Calculated properties

Compound	Space group	Case	Method	Result
SrCoIn2	Cmcm	-	r²SCAN+rVV10	formation enthalpy -0.2 eV/atom
SrCa2O3	P-3m1	-	DFT (r2SCAN)	wavenumber of the lowest-lying optical phonon at the Brillouin zone centre (negative if imaginary) 121.3 cm^-1; average κL at room temperature 9.745 W/m·K; basal-plane (⊥ c) lattice thermal conductivity at room temperature 10.34 W/m·K; κph ∥ c at room temperature 8.556 W/m·K; lattice thermal conductivity (κxx + κyy + κzz)/3 at room temperature with one isotope per element 9.840 W/m·K
Al3BP3As	Pmm2	(001) biaxial strain, ε = -1%	DFT-PBEsol	cell volume per atom 18 Å^3/atom
CaY2TiO6	R3	-	r²SCAN+D3(BJ)-ATM	⟨ε∞⟩ 4.206; polarization-averaged long-wavelength refractive index 2.051; birefringence n∥ − n⊥ relative to the optic axis -0.063
LiLuNiSn	F-43m	-	MACE-MPA-0 (machine-learned potential)	formation enthalpy -0.6 eV/atom
TaTe4	P4/mcc	+1.12% shear strain between [110] and [001]	DFT (LDA)	total energy per atom referenced to zero strain 0.113 meV atom⁻¹; τ 0.108 GPa
Sc2RuAl	Fm-3m	-	hybrid DFT (HSE06)	formation enthalpy -0.7 eV/atom
LaPdSn	P-6m2	-	BEEF-vdW	formation enthalpy -0.9 eV/atom